In₂PAs (Pm), +1% biaxial strain in the (001) plane, other dimensions held; PBEsol; mean nearest-neighbor separation: 2.589 angstrom; shortest In–neighbor distance in the first coordination shell: 2.559 angstrom; maximum first-shell bond length around indium: 2.649 angstrom
SbAsF6 (Pm), +3.6% shear strain between [100] and [010]; PBE+D3(BJ); mean nearest-neighbor separation: 1.880 angstrom; shortest F–neighbor distance in the first coordination shell: 1.784 angstrom